{"formula": "Ge2 Ta1 Ti1 V2", "sg": "No. 99", "xc": "GGA-PBEsol", "basal-plane ρλ [10⁻¹⁶ Ω m²]": 13.63, "out-of-plane (c-axis) ρλ product [10⁻¹⁶ Ω m²]": 19.29, "isotropic Poisson ratio (VRH)": 0.382}
{"formula": "Au", "sg": "No. 225", "case": "-0.75% uniaxial deformation along [111]", "xc": "DFT-LDA", "basal-plane ρλ [10⁻¹⁶ Ω m²]": 8.451, "out-of-plane (c-axis) ρλ product [10⁻¹⁶ Ω m²]": 8.516}
{"formula": "fluorite-type CoSi2", "sg": "No. 225", "case": "(111) biaxial strain, ε_∥ = +2%, ε_⊥ = 0", "xc": "r2SCAN meta-GGA", "basal-plane ρλ [10⁻¹⁶ Ω m²]": 9.574, "out-of-plane (c-axis) ρλ product [10⁻¹⁶ Ω m²]": 9.501, "strain energy per atom [meV atom⁻¹]": 13.88, "direction-averaged in-plane stress σ_ip (positive for tension) [GPa]": 8.469}
{"formula": "AuAg2In", "sg": "I4/mmm", "xc": "r2SCAN meta-GGA", "basal-plane ρλ [10⁻¹⁶ Ω m²]": 9.324, "out-of-plane (c-axis) ρλ product [10⁻¹⁶ Ω m²]": 12.55}
{"formula": "Au2 Rh1 Y1", "sg": "No. 139", "xc": "r2SCAN meta-GGA", "basal-plane ρλ [10⁻¹⁶ Ω m²]": 26.48, "out-of-plane (c-axis) ρλ product [10⁻¹⁶ Ω m²]": 16.80}
{"formula": "Mo1 N2 V1", "sg": "No. 164", "xc": "GGA-PBEsol", "basal-plane ρλ [10⁻¹⁶ Ω m²]": 6.324, "out-of-plane (c-axis) ρλ product [10⁻¹⁶ Ω m²]": 8.743}
{"formula": "Ag1 Sc1 Sn2", "sg": "No. 123", "xc": "GGA-PBEsol", "basal-plane ρλ [10⁻¹⁶ Ω m²]": 13.85, "out-of-plane (c-axis) ρλ product [10⁻¹⁶ Ω m²]": 9.931, "isotropic Poisson ratio (VRH)": 0.369, "polycrystalline longitudinal sound velocity [km/s]": 3.795, "polycrystalline shear wave velocity [km/s]": 1.727, "Debye characteristic temperature from elastic data [K]": 210.5}
{"formula": "Cu1 N2 Sr2", "sg": "No. 139", "xc": "GGA-PBEsol", "basal-plane ρλ [10⁻¹⁶ Ω m²]": 16.66, "out-of-plane (c-axis) ρλ product [10⁻¹⁶ Ω m²]": 25.89, "isotropic Poisson ratio (VRH)": 0.291, "polycrystalline longitudinal sound velocity [km/s]": 5.027, "polycrystalline shear wave velocity [km/s]": 2.730, "Debye characteristic temperature from elastic data [K]": 347.8}
{"formula": "Cd1 Pt2", "sg": "No. 164", "xc": "GGA-PBEsol", "basal-plane ρλ [10⁻¹⁶ Ω m²]": 6.805, "out-of-plane (c-axis) ρλ product [10⁻¹⁶ Ω m²]": 20.68}
{"formula": "Al2 Sr1 Zn2", "sg": "No. 123", "xc": "GGA-PBEsol", "basal-plane ρλ [10⁻¹⁶ Ω m²]": 12.27, "out-of-plane (c-axis) ρλ product [10⁻¹⁶ Ω m²]": 17.58, "isotropic Poisson ratio (VRH)": 0.204, "polycrystalline longitudinal sound velocity [km/s]": 5.238, "polycrystalline shear wave velocity [km/s]": 3.195, "Debye characteristic temperature from elastic data [K]": 387.3}
{"formula": "In1 Lu2 Se1", "sg": "No. 166", "xc": "r2SCAN meta-GGA", "basal-plane ρλ [10⁻¹⁶ Ω m²]": 18.66, "out-of-plane (c-axis) ρλ product [10⁻¹⁶ Ω m²]": 17.12}
{"formula": "RuPt3", "sg": "I4/mmm", "xc": "GGA-PBEsol", "basal-plane ρλ [10⁻¹⁶ Ω m²]": 4.949, "out-of-plane (c-axis) ρλ product [10⁻¹⁶ Ω m²]": 8.458}
{"formula": "rock salt TiN", "case": "(001)-plane biaxial strain: +1.5%", "xc": "r2SCAN+D3(BJ)", "basal-plane ρλ [10⁻¹⁶ Ω m²]": 6.146, "out-of-plane (c-axis) ρλ product [10⁻¹⁶ Ω m²]": 5.952, "strain energy per atom [meV atom⁻¹]": 9.325, "direction-averaged in-plane stress σ_ip (positive for tension) [GPa]": 10.05}
{"formula": "Ba1 Pd1 Si2", "sg": "No. 166", "xc": "r2SCAN meta-GGA", "basal-plane ρλ [10⁻¹⁶ Ω m²]": 16.43, "out-of-plane (c-axis) ρλ product [10⁻¹⁶ Ω m²]": 43.77}
{"formula": "IrIn2", "sg": "P4/mmm", "xc": "r2SCAN meta-GGA", "basal-plane ρλ [10⁻¹⁶ Ω m²]": 17.40, "out-of-plane (c-axis) ρλ product [10⁻¹⁶ Ω m²]": 15.30}
{"formula": "Cu1 W4", "sg": "No. 139", "xc": "GGA-PBEsol", "basal-plane ρλ [10⁻¹⁶ Ω m²]": 11.12, "out-of-plane (c-axis) ρλ product [10⁻¹⁶ Ω m²]": 14.79, "isotropic Poisson ratio (VRH)": 0.328, "polycrystalline longitudinal sound velocity [km/s]": 4.936, "polycrystalline shear wave velocity [km/s]": 2.499, "Debye characteristic temperature from elastic data [K]": 338.7}
{"formula": "Mg1 N2 Ta1", "sg": "No. 166", "xc": "r2SCAN meta-GGA", "basal-plane ρλ [10⁻¹⁶ Ω m²]": 8.180, "out-of-plane (c-axis) ρλ product [10⁻¹⁶ Ω m²]": 41.19}
{"formula": "C1 N1 Ta1 V1", "sg": "No. 187", "xc": "r2SCAN meta-GGA", "basal-plane ρλ [10⁻¹⁶ Ω m²]": 11.96, "out-of-plane (c-axis) ρλ product [10⁻¹⁶ Ω m²]": 5.254}
{"formula": "Au2 Ba1 Rh1", "sg": "No. 166", "case": "lattice fixed to that of BaRhCu2", "xc": "r2SCAN meta-GGA", "basal-plane ρλ [10⁻¹⁶ Ω m²]": 10.57, "out-of-plane (c-axis) ρλ product [10⁻¹⁶ Ω m²]": 33.95}
{"formula": "Au1 Hf1", "sg": "No. 123", "xc": "AM05", "basal-plane ρλ [10⁻¹⁶ Ω m²]": 5.486, "out-of-plane (c-axis) ρλ product [10⁻¹⁶ Ω m²]": 8.581}
{"formula": "Ca2 P2 Pd1 Zn1", "sg": "No. 187", "xc": "GGA-PBEsol", "basal-plane ρλ [10⁻¹⁶ Ω m²]": 17.35, "out-of-plane (c-axis) ρλ product [10⁻¹⁶ Ω m²]": 33.58, "isotropic Poisson ratio (VRH)": 0.297, "polycrystalline longitudinal sound velocity [km/s]": 4.968, "polycrystalline shear wave velocity [km/s]": 2.670, "Debye characteristic temperature from elastic data [K]": 329.6}
{"formula": "TaCu", "sg": "P-6m2", "xc": "r2SCAN meta-GGA", "basal-plane ρλ [10⁻¹⁶ Ω m²]": 9.615, "out-of-plane (c-axis) ρλ product [10⁻¹⁶ Ω m²]": 10.25}
{"formula": "Zn1 Zr1", "sg": "No. 164", "xc": "r2SCAN meta-GGA", "basal-plane ρλ [10⁻¹⁶ Ω m²]": 10.62, "out-of-plane (c-axis) ρλ product [10⁻¹⁶ Ω m²]": 23.04}
{"formula": "Ni1 Pt2 Ti1", "sg": "No. 139", "xc": "GGA-PBEsol", "basal-plane ρλ [10⁻¹⁶ Ω m²]": 15.28, "out-of-plane (c-axis) ρλ product [10⁻¹⁶ Ω m²]": 10.24}
{"formula": "CaLa2In", "sg": "P4/mmm", "xc": "GGA-PBEsol", "basal-plane ρλ [10⁻¹⁶ Ω m²]": 13.53, "out-of-plane (c-axis) ρλ product [10⁻¹⁶ Ω m²]": 29.42}
{"formula": "B1 Ir1", "sg": "No. 129", "xc": "BEEF-vdW", "basal-plane ρλ [10⁻¹⁶ Ω m²]": 8.925, "out-of-plane (c-axis) ρλ product [10⁻¹⁶ Ω m²]": 24.19}
{"formula": "Au1 Lu1 Si1", "sg": "No. 186", "xc": "GGA-PBEsol", "basal-plane ρλ [10⁻¹⁶ Ω m²]": 54.63, "out-of-plane (c-axis) ρλ product [10⁻¹⁶ Ω m²]": 118.7, "isotropic Poisson ratio (VRH)": 0.285, "polycrystalline longitudinal sound velocity [km/s]": 4.081, "polycrystalline shear wave velocity [km/s]": 2.238, "Debye characteristic temperature from elastic data [K]": 280.1}
{"formula": "ordered Zr0.5Ti0.5N", "sg": "No. 166", "xc": "r2SCAN+D3(BJ)-ATM", "basal-plane ρλ [10⁻¹⁶ Ω m²]": 7.276, "out-of-plane (c-axis) ρλ product [10⁻¹⁶ Ω m²]": 6.551, "relative total energy (P-6m2 phase taken as zero) [meV atom⁻¹]": -94.44}
{"formula": "9R Cu", "xc": "r2SCAN+D3(BJ)", "basal-plane ρλ [10⁻¹⁶ Ω m²]": 6.689, "out-of-plane (c-axis) ρλ product [10⁻¹⁶ Ω m²]": 6.948}
{"formula": "As1 N1 Ti2", "sg": "No. 160", "xc": "r2SCAN meta-GGA", "basal-plane ρλ [10⁻¹⁶ Ω m²]": 37.39, "out-of-plane (c-axis) ρλ product [10⁻¹⁶ Ω m²]": 42.35}
{"formula": "Si1 Ta1", "sg": "No. 187", "xc": "r2SCAN+D3(BJ)-ATM", "basal-plane ρλ [10⁻¹⁶ Ω m²]": 10.42, "out-of-plane (c-axis) ρλ product [10⁻¹⁶ Ω m²]": 12.93}
{"formula": "Ba1 P1 Ru1", "sg": "No. 129", "xc": "GGA-PBEsol", "basal-plane ρλ [10⁻¹⁶ Ω m²]": 22.30, "out-of-plane (c-axis) ρλ product [10⁻¹⁶ Ω m²]": 32.20, "isotropic Poisson ratio (VRH)": 0.256}